Relaxed structures from a DFT study of Ni substituting for Mo at the coincidence interface of tetragonal MoSi2(110) with Ti-terminated TiN(111)

They can include metastable forms and reference structures, such as a clean host or a free molecule. Learned potentials proposed many of the starting structures, and made any amorphous part.

A periodic cell (Mo23N27NiSi48Ti36), relaxed in r2SCAN with the first 30 atoms held:
135
Lattice="9.0347 0 0 4.4959 7.8367 0 1.122 0.6498 23.1592" pbc="T T T"
N 4.575 0.824 18.735
N 7.619 0.826 18.731
N 10.599 6.022 18.735
N 1.582 0.815 18.808
N 3.077 3.427 18.798
N 6.093 3.426 18.796
N 9.101 3.43 18.808
N 4.576 6.045 18.796
N 7.597 6.046 18.795
Ti 10.593 7.781 19.708
Ti 4.598 2.538 19.904
Ti 7.581 2.529 19.942
Ti 9.111 5.201 19.949
Ti 12.098 5.189 19.904
Ti 7.618 7.779 19.949
Ti 13.574 7.781 19.942
Ti 10.602 2.553 20.034
Ti 6.102 5.18 20.008
Si 3.794 1.314 22.154
Si 8.425 1.292 22.162
Si 6.063 2.586 22.18
Si 10.635 5.101 22.154
Si 12.868 6.437 22.18
Si 8.304 6.455 22.191
Mo 10.596 7.782 22.228
Mo 3.839 3.869 22.322
Mo 8.341 3.868 22.303
Mo 6.079 7.775 22.303
Si 10.629 2.568 22.502
Si 6.068 5.16 22.481
Mo 3.845 1.248 1.346
Si 8.348 3.867 1.35
Mo 10.604 5.178 1.346
Si 8.359 6.486 1.302
Si 6.081 7.781 1.35
Si 10.591 7.779 1.296
Mo 8.345 1.246 1.386
Si 1.605 2.575 1.419
Si 6.102 2.561 1.351
Si 3.813 3.853 1.41
Mo 6.106 5.182 1.382
Si 3.831 6.482 1.351
Si 2.732 0.603 3.623
Si 7.232 0.601 3.634
Si 4.958 1.892 3.621
Si 9.47 1.897 3.639
Mo 2.708 3.213 3.639
Mo 7.225 3.212 3.632
Si 4.982 4.53 3.636
Si 9.491 4.533 3.623
Si 7.213 5.823 3.63
Si 11.716 5.823 3.621
Mo 4.954 7.132 3.632
Mo 9.472 7.131 3.621
Mo 3.841 1.254 5.894
Mo 8.357 1.252 5.89
Si 6.106 2.566 5.902
Si 10.631 2.569 5.904
Si 3.827 3.861 5.885
Si 8.339 3.862 5.899
Mo 6.091 5.173 5.891
Mo 10.608 5.17 5.894
Si 8.358 6.485 5.876
Si 12.873 6.482 5.902
Si 6.073 7.775 5.899
Si 10.578 7.771 5.898
Si 7.252 0.611 8.136
Si 9.457 1.889 8.122
Si 4.97 4.523 8.14
Si 7.21 5.82 8.141
Si 2.719 0.592 8.188
Si 4.968 1.909 8.192
Mo 2.736 3.229 8.161
Mo 7.222 3.213 8.158
Si 9.475 4.525 8.188
Si 11.736 5.822 8.193
Mo 4.955 7.128 8.158
Mo 9.443 7.113 8.163
Ni 6.091 5.172 10.017
Si 10.589 2.544 10.201
Si 10.615 7.792 10.226
Mo 3.847 1.245 10.395
Mo 8.351 1.248 10.382
Mo 10.603 5.179 10.395
Si 6.116 2.681 10.559
Si 3.789 3.839 10.584
Si 8.356 3.837 10.573
Si 8.277 6.438 10.556
Si 12.979 6.433 10.559
Si 6.06 7.8 10.573
Ti 6.09 5.174 12.625
Ti 10.62 2.564 12.674
Ti 10.584 7.775 12.696
Ti 4.58 2.567 12.772
Ti 7.607 2.573 12.787
Ti 9.091 5.169 12.769
Ti 12.113 5.16 12.771
Ti 7.58 7.779 12.769
Ti 13.624 7.784 12.787
N 3.081 1.688 13.905
N 6.098 1.698 13.88
N 9.117 1.693 13.908
N 4.606 4.314 13.898
N 7.576 4.314 13.901
N 10.605 4.297 13.905
N 6.085 6.89 13.901
N 9.085 6.907 13.889
N 12.115 6.909 13.88
Ti 1.582 0.829 15.098
Ti 4.604 0.813 15.068
Ti 7.598 0.814 15.074
Ti 3.075 3.426 15.09
Ti 6.088 3.442 15.099
Ti 9.114 3.425 15.097
Ti 4.587 6.033 15.099
Ti 7.581 6.036 15.098
Ti 10.603 6.053 15.069
N 4.58 2.568 16.335
N 7.609 2.568 16.336
N 10.61 2.558 16.342
N 9.095 5.159 16.336
N 12.113 5.159 16.335
N 7.573 7.786 16.337
N 10.596 7.783 16.306
N 13.622 7.787 16.337
N 6.09 5.173 16.356
Ti 6.1 1.705 17.542
Ti 9.075 6.901 17.542
Ti 12.121 6.908 17.542
Ti 3.087 1.689 17.581
Ti 9.104 1.685 17.59
Ti 4.596 4.308 17.61
Ti 7.587 4.301 17.626
Ti 10.609 4.302 17.581
Ti 6.079 6.905 17.625

A periodic cell (Mo23N27NiSi48Ti36), relaxed in r2SCAN with the first 30 atoms held:
135
Lattice="9.0347 0 0 4.4959 7.8367 0 1.122 0.6498 23.1592" pbc="T T T"
N 4.575 0.824 18.735
N 7.619 0.826 18.731
N 10.599 6.022 18.735
N 1.582 0.815 18.808
N 3.077 3.427 18.798
N 6.093 3.426 18.796
N 9.101 3.43 18.808
N 4.576 6.045 18.796
N 7.597 6.046 18.795
Ti 10.593 7.781 19.708
Ti 4.598 2.538 19.904
Ti 7.581 2.529 19.942
Ti 9.111 5.201 19.949
Ti 12.098 5.189 19.904
Ti 7.618 7.779 19.949
Ti 13.574 7.781 19.942
Ti 10.602 2.553 20.034
Ti 6.102 5.18 20.008
Si 3.794 1.314 22.154
Si 8.425 1.292 22.162
Si 6.063 2.586 22.18
Si 10.635 5.101 22.154
Si 12.868 6.437 22.18
Si 8.304 6.455 22.191
Mo 10.596 7.782 22.228
Mo 3.839 3.869 22.322
Mo 8.341 3.868 22.303
Mo 6.079 7.775 22.303
Si 10.629 2.568 22.502
Si 6.068 5.16 22.481
Mo 3.847 1.244 1.348
Si 6.104 2.557 1.35
Si 8.348 3.863 1.348
Mo 10.606 5.174 1.348
Si 3.834 6.478 1.348
Si 8.36 6.482 1.3
Si 6.083 7.775 1.349
Si 10.591 7.774 1.294
Mo 8.347 1.242 1.388
Si 1.609 2.571 1.418
Si 3.816 3.849 1.41
Mo 6.107 5.177 1.386
Si 2.736 0.594 3.622
Si 7.236 0.593 3.627
Si 4.961 1.884 3.62
Si 9.473 1.888 3.633
Mo 2.713 3.205 3.64
Mo 7.229 3.203 3.638
Si 4.988 4.522 3.644
Si 9.494 4.525 3.617
Si 7.213 5.812 3.638
Si 11.72 5.814 3.615
Mo 4.957 7.123 3.638
Mo 9.474 7.122 3.623
Mo 3.846 1.242 5.904
Mo 8.361 1.239 5.892
Si 6.117 2.564 5.904
Si 10.633 2.553 5.881
Si 3.84 3.852 5.891
Si 8.337 3.851 5.9
Mo 6.096 5.16 5.911
Mo 10.612 5.157 5.896
Si 8.355 6.47 5.881
Si 12.885 6.468 5.901
Si 6.073 7.754 5.9
Si 10.585 7.763 5.874
Si 7.249 0.601 8.12
Si 9.47 1.869 8.104
Mo 2.726 3.199 8.133
Si 9.505 4.51 8.15
Si 11.72 5.8 8.148
Mo 9.465 7.111 8.136
Si 2.72 0.579 8.172
Si 4.977 1.892 8.177
Mo 7.254 3.22 8.211
Si 4.971 4.501 8.231
Si 7.219 5.807 8.223
Mo 4.941 7.09 8.205
Si 10.61 2.501 10.175
Ni 10.611 5.161 10.182
Si 10.619 7.752 10.214
Mo 8.357 1.226 10.35
Mo 3.85 1.231 10.367
Mo 6.1 5.152 10.441
Si 6.126 2.514 10.521
Si 3.706 3.82 10.512
Si 8.416 3.785 10.544
Si 8.422 6.468 10.478
Si 12.866 6.498 10.513
Si 6.06 7.821 10.539
Ti 10.62 2.527 12.648
Ti 4.595 2.594 12.727
Ti 9.054 5.185 12.7
Ti 12.159 5.185 12.701
Ti 7.586 7.74 12.719
Ti 10.578 7.84 12.691
Ti 7.585 2.584 12.778
Ti 13.619 7.761 12.773
Ti 6.088 5.18 12.967
N 10.606 4.293 13.81
N 3.086 1.686 13.868
N 6.088 1.703 13.897
N 9.108 1.692 13.879
N 4.556 4.305 13.926
N 7.62 4.304 13.928
N 6.086 6.937 13.94
N 9.093 6.917 13.877
N 12.096 6.921 13.872
Ti 10.603 6.043 15.025
Ti 1.579 0.824 15.094
Ti 4.591 0.82 15.051
Ti 7.602 0.815 15.066
Ti 6.085 3.423 15.132
Ti 9.106 3.447 15.087
Ti 3.074 3.454 15.075
Ti 4.555 6.052 15.13
Ti 7.608 6.054 15.13
N 4.567 2.564 16.331
N 7.617 2.566 16.335
N 10.611 2.563 16.335
N 9.109 5.161 16.33
N 12.096 5.16 16.329
N 7.576 7.8 16.338
N 10.593 7.784 16.298
N 13.619 7.802 16.34
N 6.09 5.177 16.378
Ti 6.099 1.707 17.545
Ti 9.078 6.901 17.539
Ti 12.118 6.907 17.537
Ti 3.087 1.691 17.577
Ti 9.104 1.689 17.588
Ti 4.592 4.306 17.615
Ti 7.589 4.3 17.63
Ti 10.608 4.302 17.575
Ti 6.079 6.909 17.631

A periodic cell (Mo23N27NiSi48Ti36), relaxed in r2SCAN with the first 30 atoms held:
135
Lattice="9.0347 0 0 4.4959 7.8367 0 1.122 0.6498 23.1592" pbc="T T T"
N 4.575 0.824 18.735
N 7.619 0.826 18.731
N 10.599 6.022 18.735
N 1.582 0.815 18.808
N 3.077 3.427 18.798
N 6.093 3.426 18.796
N 9.101 3.43 18.808
N 4.576 6.045 18.796
N 7.597 6.046 18.795
Ti 10.593 7.781 19.708
Ti 4.598 2.538 19.904
Ti 7.581 2.529 19.942
Ti 9.111 5.201 19.949
Ti 12.098 5.189 19.904
Ti 7.618 7.779 19.949
Ti 13.574 7.781 19.942
Ti 10.602 2.553 20.034
Ti 6.102 5.18 20.008
Si 3.794 1.314 22.154
Si 8.425 1.292 22.162
Si 6.063 2.586 22.18
Si 10.635 5.101 22.154
Si 12.868 6.437 22.18
Si 8.304 6.455 22.191
Mo 10.596 7.782 22.228
Mo 3.839 3.869 22.322
Mo 8.341 3.868 22.303
Mo 6.079 7.775 22.303
Si 10.629 2.568 22.502
Si 6.068 5.16 22.481
Mo 3.849 1.251 1.347
Si 6.106 2.563 1.349
Si 8.35 3.87 1.347
Mo 10.607 5.18 1.347
Si 3.835 6.484 1.349
Si 8.361 6.488 1.3
Si 6.085 7.782 1.347
Si 10.592 7.78 1.292
Mo 8.348 1.248 1.387
Si 1.61 2.578 1.416
Si 3.817 3.856 1.41
Mo 6.109 5.183 1.385
Si 2.739 0.606 3.619
Si 7.239 0.605 3.625
Si 4.963 1.896 3.617
Si 9.475 1.901 3.629
Mo 2.715 3.218 3.639
Mo 7.231 3.217 3.635
Si 4.99 4.535 3.644
Si 9.497 4.538 3.619
Si 7.217 5.825 3.637
Si 11.722 5.826 3.617
Mo 4.961 7.135 3.635
Mo 9.477 7.134 3.622
Mo 3.85 1.26 5.892
Mo 8.366 1.258 5.889
Si 6.115 2.579 5.897
Si 10.642 2.576 5.88
Si 3.841 3.87 5.893
Si 8.344 3.872 5.895
Mo 6.101 5.179 5.915
Mo 10.617 5.177 5.891
Si 8.363 6.489 5.889
Si 12.887 6.484 5.897
Si 6.083 7.776 5.895
Si 10.584 7.776 5.873
Si 7.256 0.615 8.091
Si 9.479 1.903 8.08
Mo 2.722 3.222 8.142
Si 2.728 0.606 8.171
Si 4.98 1.912 8.17
Mo 7.24 3.215 8.185
Si 4.982 4.531 8.224
Si 9.491 4.529 8.171
Si 7.219 5.827 8.225
Si 11.744 5.833 8.171
Mo 4.964 7.145 8.185
Mo 9.481 7.137 8.152
Ni 8.37 1.261 10.116
Si 10.616 2.563 10.183
Si 10.638 7.808 10.22
Mo 3.858 1.257 10.361
Mo 6.098 5.177 10.442
Mo 10.616 5.186 10.361
Si 6.164 2.527 10.504
Si 3.789 3.841 10.517
Si 8.402 3.765 10.529
Si 8.388 6.504 10.502
Si 12.866 6.555 10.505
Si 6.019 7.881 10.529
Ti 10.651 2.583 12.65
Ti 4.618 2.585 12.721
Ti 9.061 5.166 12.721
Ti 12.147 5.184 12.721
Ti 10.531 7.745 12.694
Ti 7.562 7.754 12.72
Ti 7.56 2.597 12.76
Ti 13.621 7.732 12.761
Ti 6.08 5.168 12.974
N 9.122 1.696 13.815
N 3.085 1.687 13.867
N 6.081 1.674 13.876
N 4.558 4.286 13.944
N 7.607 4.285 13.93
N 10.606 4.301 13.867
N 6.075 6.932 13.93
N 9.078 6.904 13.894
N 12.085 6.907 13.877
Ti 7.6 0.815 15.04
Ti 1.557 0.809 15.089
Ti 4.591 0.824 15.051
Ti 3.075 3.427 15.086
Ti 6.088 3.407 15.13
Ti 9.084 3.413 15.088
Ti 4.557 6.049 15.131
Ti 7.597 6.046 15.134
Ti 10.607 6.037 15.051
N 4.566 2.556 16.337
N 7.614 2.555 16.335
N 10.606 2.556 16.334
N 9.101 5.153 16.334
N 12.096 5.154 16.337
N 7.571 7.795 16.334
N 10.589 7.779 16.296
N 13.613 7.798 16.335
N 6.087 5.171 16.38
Ti 6.102 1.702 17.537
Ti 9.074 6.901 17.544
Ti 12.12 6.911 17.536
Ti 3.083 1.686 17.578
Ti 9.104 1.685 17.585
Ti 4.591 4.304 17.615
Ti 7.589 4.3 17.631
Ti 10.604 4.299 17.577
Ti 6.079 6.908 17.631

A periodic cell (Mo23N27NiSi48Ti36), relaxed in r2SCAN with the first 30 atoms held:
135
Lattice="9.0347 0 0 4.4959 7.8367 0 1.122 0.6498 23.1592" pbc="T T T"
N 4.575 0.824 18.735
N 7.619 0.826 18.731
N 10.599 6.022 18.735
N 1.582 0.815 18.808
N 3.077 3.427 18.798
N 6.093 3.426 18.796
N 9.101 3.43 18.808
N 4.576 6.045 18.796
N 7.597 6.046 18.795
Ti 10.593 7.781 19.708
Ti 4.598 2.538 19.904
Ti 7.581 2.529 19.942
Ti 9.111 5.201 19.949
Ti 12.098 5.189 19.904
Ti 7.618 7.779 19.949
Ti 13.574 7.781 19.942
Ti 10.602 2.553 20.034
Ti 6.102 5.18 20.008
Si 3.794 1.314 22.154
Si 8.425 1.292 22.162
Si 6.063 2.586 22.18
Si 10.635 5.101 22.154
Si 12.868 6.437 22.18
Si 8.304 6.455 22.191
Mo 10.596 7.782 22.228
Mo 3.839 3.869 22.322
Mo 8.341 3.868 22.303
Mo 6.079 7.775 22.303
Si 10.629 2.568 22.502
Si 6.068 5.16 22.481
Mo 3.85 1.253 1.342
Si 6.107 2.565 1.348
Si 8.353 3.871 1.345
Mo 10.61 5.18 1.342
Si 3.837 6.485 1.348
Si 8.364 6.489 1.297
Si 6.087 7.783 1.345
Si 10.593 7.781 1.29
Mo 8.349 1.248 1.386
Si 1.612 2.579 1.417
Si 3.819 3.857 1.411
Mo 6.112 5.185 1.383
Si 2.739 0.607 3.614
Si 7.243 0.608 3.621
Si 4.969 1.901 3.61
Si 9.479 1.903 3.63
Mo 2.719 3.22 3.641
Mo 7.235 3.219 3.628
Si 4.996 4.539 3.644
Si 9.498 4.538 3.614
Si 7.22 5.827 3.634
Si 11.729 5.828 3.61
Mo 4.965 7.138 3.628
Mo 9.48 7.136 3.616
Mo 3.853 1.269 5.879
Mo 8.36 1.255 5.88
Si 6.114 2.577 5.891
Si 10.639 2.575 5.884
Si 3.85 3.875 5.892
Si 8.355 3.879 5.893
Mo 6.117 5.188 5.909
Mo 10.626 5.174 5.879
Si 8.377 6.497 5.884
Si 12.886 6.484 5.891
Si 6.095 7.781 5.893
Si 10.585 7.776 5.858
Ni 9.508 7.15 7.928
Si 7.299 0.64 8.088
Si 9.479 1.903 8.098
Mo 2.733 3.228 8.137
Si 2.767 0.591 8.166
Si 4.968 1.894 8.159
Mo 7.228 3.224 8.166
Si 4.983 4.532 8.224
Si 9.497 4.571 8.166
Si 7.215 5.824 8.21
Si 11.722 5.832 8.159
Mo 4.966 7.13 8.166
Si 10.529 7.744 10.035
Si 10.592 2.547 10.174
Mo 8.336 1.242 10.334
Mo 3.845 1.251 10.377
Mo 6.129 5.195 10.431
Mo 10.605 5.178 10.377
Si 6.125 2.512 10.507
Si 3.784 3.837 10.506
Si 8.411 3.809 10.536
Si 12.834 6.527 10.507
Si 6.061 7.865 10.536
Si 8.405 6.513 10.573
Ti 10.606 2.556 12.637
Ti 10.569 7.767 12.608
Ti 4.591 2.578 12.728
Ti 12.127 5.164 12.728
Ti 7.577 2.568 12.771
Ti 9.051 5.169 12.759
Ti 7.56 7.743 12.758
Ti 13.605 7.76 12.771
Ti 6.077 5.167 12.96
N 3.079 1.685 13.867
N 6.085 1.68 13.873
N 9.101 1.684 13.873
N 4.56 4.287 13.939
N 7.597 4.285 13.944
N 10.601 4.297 13.867
N 6.07 6.923 13.944
N 9.085 6.907 13.89
N 12.092 6.907 13.873
Ti 4.598 0.813 15.044
Ti 10.6 6.048 15.043
Ti 1.57 0.812 15.099
Ti 7.587 0.807 15.051
Ti 3.074 3.426 15.086
Ti 6.081 3.41 15.132
Ti 9.094 3.423 15.098
Ti 4.557 6.042 15.133
Ti 7.594 6.044 15.139
N 4.565 2.555 16.336
N 7.612 2.555 16.337
N 10.606 2.556 16.339
N 9.103 5.153 16.338
N 12.095 5.153 16.336
N 7.572 7.796 16.338
N 10.589 7.778 16.296
N 13.611 7.796 16.338
N 6.084 5.169 16.379
Ti 6.098 1.702 17.54
Ti 9.073 6.9 17.543
Ti 12.118 6.908 17.539
Ti 3.084 1.688 17.579
Ti 9.103 1.685 17.587
Ti 4.59 4.304 17.618
Ti 7.587 4.299 17.634
Ti 10.607 4.3 17.579
Ti 6.077 6.907 17.634

A slab (Mo23N27NiSi48Ti36, net moment 5.3 μB), relaxed in r2SCAN with the first 30 atoms held:
135
Lattice="9.0347 0 0 4.4959 7.8367 0 0 0 33.79" pbc="T T F"
N 1.582 0.814 12.535
N 4.575 0.823 12.461
N 7.62 0.825 12.458
N 3.077 3.426 12.525
N 6.094 3.425 12.522
N 9.102 3.429 12.535
N 4.577 6.044 12.522
N 7.598 6.045 12.522
N 10.599 6.021 12.461
Ti 10.594 7.78 13.434
Ti 4.599 2.537 13.63
Ti 3.063 5.188 13.63
Ti 7.581 2.528 13.669
Ti 6.103 5.179 13.734
Ti 9.111 5.2 13.676
Ti 4.539 7.78 13.669
Ti 7.618 7.778 13.676
Ti 1.567 2.552 13.761
Si 3.794 1.313 15.881
Si 8.425 1.291 15.889
Si 6.064 2.585 15.906
Si 10.635 5.1 15.881
Si 3.833 6.436 15.906
Si 8.305 6.454 15.917
Mo 3.84 3.868 16.049
Mo 8.342 3.867 16.03
Mo 6.08 7.774 16.03
Mo 10.596 7.781 15.954
Si 1.594 2.567 16.229
Si 6.069 5.159 16.208
Ti 1.582 2.561 6.502
Ti 4.588 2.565 6.504
Ti 7.603 2.559 6.503
Ti 3.082 5.166 6.504
Ti 6.093 5.173 6.505
Ti 9.095 5.172 6.503
Ti 4.576 7.784 6.503
Ti 7.586 7.777 6.503
Ti 10.604 7.786 6.504
N 3.084 1.687 7.61
N 6.097 1.69 7.606
N 9.114 1.69 7.611
N 4.587 4.301 7.612
N 7.597 4.298 7.613
N 10.606 4.298 7.61
N 6.083 6.913 7.613
N 9.095 6.912 7.607
N 12.109 6.91 7.606
Ti 1.583 0.816 8.828
Ti 4.592 0.818 8.804
Ti 7.609 0.818 8.804
Ti 3.081 3.429 8.822
Ti 6.093 3.43 8.821
Ti 9.105 3.429 8.828
Ti 4.581 6.041 8.821
Ti 7.59 6.04 8.821
Ti 10.603 6.038 8.804
N 10.597 7.782 10.044
N 1.576 2.557 10.075
N 4.581 2.564 10.066
N 7.611 2.566 10.068
N 3.078 5.16 10.066
N 6.09 5.171 10.086
N 9.097 5.159 10.066
N 4.587 7.787 10.068
N 7.576 7.786 10.066
Ti 3.087 1.688 11.316
Ti 6.101 1.704 11.27
Ti 9.103 1.684 11.323
Ti 4.595 4.305 11.335
Ti 10.609 4.3 11.317
Ti 9.075 6.9 11.271
Ti 12.122 6.907 11.27
Ti 7.588 4.3 11.351
Ti 6.08 6.905 11.351
Si 2.709 0.594 18.235
Si 7.219 0.592 18.182
Mo 4.968 1.898 18.227
Si 7.224 3.209 18.236
Si 9.472 4.516 18.235
Mo 11.727 5.827 18.227
Si 4.953 7.132 18.236
Si 9.481 7.135 18.186
Mo 9.467 1.894 18.267
Si 2.726 3.223 18.306
Si 4.936 4.503 18.295
Mo 7.229 5.831 18.264
Si 3.854 1.252 20.505
Si 8.358 1.252 20.524
Si 1.557 2.546 20.529
Si 6.083 2.542 20.502
Mo 3.83 3.862 20.521
Mo 8.349 3.86 20.507
Si 6.103 5.179 20.519
Si 10.613 5.181 20.505
Si 3.806 6.473 20.502
Si 8.337 6.473 20.512
Mo 6.077 7.783 20.507
Mo 10.596 7.781 20.502
Si 2.702 0.593 22.774
Si 7.215 0.59 22.781
Mo 4.965 1.904 22.772
Mo 9.48 1.902 22.781
Si 2.711 3.214 22.791
Si 7.229 3.213 22.773
Si 4.945 4.508 22.777
Si 9.467 4.511 22.774
Mo 7.215 5.823 22.755
Mo 11.731 5.821 22.772
Si 4.958 7.133 22.773
Si 9.486 7.138 22.766
Mo 3.852 3.875 25.042
Mo 8.344 3.87 25.012
Si 6.096 5.174 24.996
Si 8.333 6.47 24.994
Mo 6.083 7.773 25.012
Mo 10.574 7.768 25.04
Si 3.848 1.262 25.067
Si 8.372 1.26 25.075
Si 1.557 2.546 25.076
Si 6.083 2.544 25.068
Si 10.618 5.171 25.067
Si 3.808 6.472 25.068
Ni 7.214 5.822 26.908
Mo 4.965 1.903 27.212
Mo 9.482 1.903 27.206
Mo 11.73 5.822 27.212
Si 2.677 0.541 27.303
Si 7.199 0.581 27.346
Si 2.731 3.226 27.348
Si 7.253 3.265 27.303
Si 4.949 4.51 27.319
Si 9.411 4.515 27.303
Si 5.016 7.129 27.303
Si 9.478 7.133 27.317

A slab (Mo23N27NiSi48Ti36, net moment 5.1 μB), relaxed in r2SCAN with the first 30 atoms held:
135
Lattice="9.0347 0 0 4.4959 7.8367 0 0 0 33.79" pbc="T T F"
N 1.582 0.814 12.535
N 4.575 0.823 12.461
N 7.62 0.825 12.458
N 3.077 3.426 12.525
N 6.094 3.425 12.522
N 9.102 3.429 12.535
N 4.577 6.044 12.522
N 7.598 6.045 12.522
N 10.599 6.021 12.461
Ti 10.594 7.78 13.434
Ti 4.599 2.537 13.63
Ti 3.063 5.188 13.63
Ti 7.581 2.528 13.669
Ti 6.103 5.179 13.734
Ti 9.111 5.2 13.676
Ti 4.539 7.78 13.669
Ti 7.618 7.778 13.676
Ti 1.567 2.552 13.761
Si 3.794 1.313 15.881
Si 8.425 1.291 15.889
Si 6.064 2.585 15.906
Si 10.635 5.1 15.881
Si 3.833 6.436 15.906
Si 8.305 6.454 15.917
Mo 3.84 3.868 16.049
Mo 8.342 3.867 16.03
Mo 6.08 7.774 16.03
Mo 10.596 7.781 15.954
Si 1.594 2.567 16.229
Si 6.069 5.159 16.208
Ni 6.099 3.441 4.767
Ti 1.579 2.564 6.505
Ti 4.624 2.581 6.492
Ti 7.57 2.581 6.492
Ti 6.09 5.135 6.494
Ti 3.09 5.166 6.494
Ti 9.09 5.165 6.492
Ti 4.575 7.779 6.507
Ti 7.591 7.78 6.507
Ti 10.6 7.793 6.495
N 3.074 1.684 7.605
N 6.099 1.687 7.618
N 9.123 1.684 7.606
N 4.584 4.302 7.623
N 7.6 4.302 7.624
N 10.608 4.302 7.604
N 6.084 6.925 7.608
N 9.098 6.909 7.602
N 12.105 6.909 7.601
Ti 1.583 0.817 8.823
Ti 4.584 0.817 8.804
Ti 7.616 0.817 8.805
Ti 3.076 3.423 8.822
Ti 6.093 3.431 8.837
Ti 9.109 3.424 8.827
Ti 4.583 6.048 8.822
Ti 7.588 6.048 8.822
Ti 10.603 6.038 8.795
N 10.598 7.782 10.041
N 1.576 2.557 10.076
N 4.577 2.563 10.068
N 7.614 2.564 10.07
N 3.077 5.159 10.062
N 6.091 5.175 10.088
N 9.098 5.159 10.062
N 4.586 7.787 10.069
N 7.576 7.786 10.068
Ti 3.087 1.688 11.315
Ti 6.101 1.703 11.269
Ti 9.103 1.684 11.321
Ti 4.594 4.305 11.335
Ti 10.609 4.301 11.314
Ti 6.08 6.904 11.35
Ti 9.077 6.899 11.269
Ti 12.121 6.905 11.268
Ti 7.589 4.3 11.351
Si 2.709 0.593 18.235
Si 7.218 0.592 18.183
Mo 4.967 1.898 18.226
Si 7.224 3.21 18.236
Si 9.471 4.517 18.235
Mo 11.727 5.827 18.226
Si 4.953 7.131 18.236
Si 9.48 7.135 18.186
Mo 9.466 1.894 18.266
Si 2.727 3.224 18.307
Si 4.937 4.504 18.296
Mo 7.229 5.831 18.264
Si 3.854 1.252 20.502
Si 8.357 1.252 20.521
Si 1.558 2.547 20.527
Si 6.082 2.544 20.499
Mo 3.832 3.864 20.521
Mo 8.35 3.858 20.507
Si 6.104 5.18 20.528
Si 10.612 5.182 20.502
Si 3.807 6.473 20.499
Si 8.335 6.472 20.521
Mo 6.075 7.785 20.507
Mo 10.594 7.78 20.501
Si 2.704 0.587 22.768
Si 7.21 0.588 22.769
Mo 4.964 1.905 22.766
Mo 9.48 1.903 22.785
Si 2.714 3.216 22.779
Si 7.226 3.219 22.768
Si 4.959 4.517 22.799
Si 9.463 4.516 22.768
Mo 7.215 5.823 22.758
Mo 11.73 5.821 22.766
Si 4.961 7.128 22.767
Si 9.471 7.13 22.788
Si 3.851 1.259 25.041
Si 6.08 2.548 25.041
Mo 3.849 3.873 25.029
Mo 8.345 3.866 25.013
Si 10.615 5.176 25.041
Si 3.807 6.467 25.042
Mo 6.08 7.777 25.009
Mo 10.576 7.769 25.027
Si 8.364 1.255 25.062
Si 1.564 2.549 25.063
Si 6.131 5.196 25.109
Si 8.296 6.449 25.108
Si 2.681 0.599 27.245
Mo 4.969 1.905 27.192
Mo 9.486 1.896 27.196
Si 9.469 4.472 27.25
Mo 11.725 5.819 27.192
Si 4.962 7.154 27.246
Si 7.185 0.568 27.313
Si 2.748 3.231 27.314
Si 7.26 3.192 27.251
Si 4.931 4.502 27.294
Si 9.491 7.144 27.292
